- magnesium zinc oxide (MgZn$_{6}$O$_{7}$) (Cm), neutral $\mathrm{V_{O}}$ (site 7 of 7), 28-atom cell, from the pure elements: DFT (PBEsol) E$_{f}$ 4.71 eV
- Sc2In2GaN5 (R-3m), neutral Ga-on-Sc antisite, 30-atom cell, from the pure elements: DFT (PBEsol) E$_{f}$ 4.02 eV
- In$_{3}$Ga$_{5}$P$_{2}$As$_{6}$ (P1), neutral $\mathrm{As_{P}}$ (site 1 of 2), 32-atom cell, from the pure elements: DFT (r2SCAN) E$_{f}$ 0.07 eV
- tantalum tungsten molybdenum nitride (Ta$_{2}$WMoN$_{4}$) (P2/m), neutral $\mathrm{V_{Ta}}$ (site 2 of 2), 32-atom cell, from the pure elements: r2SCAN+rVV10 (remark: doubtful: it includes the strain energy of another functional's geometry) E$_{f}$ 2.05 eV